Computed values

| formula | space group | functional | ħω_p [eV] | rms electron group velocity at E_F [×10⁵ m/s] | resistivity–mean free path product (ρλ) [×10⁻¹⁶ Ω m²] | minimum unscreened plasma frequency [eV] | ω_p,max [eV] | product of resistivity and electron mean free path along the most favourable axis [×10⁻¹⁶ Ω m²] |
|---|---|---|---|---|---|---|---|---|
| La2Ni3PdGa4 | P-4m2 | r2SCAN | 4.02 | 3.88 | 12.6 | 2.71 | 4.54 | 9.81 |
| Pd7CuSb2 | I4/mmm | r2SCAN | 5.05 | 6.86 | 14.4 | 4.65 | 5.75 | 11.6 |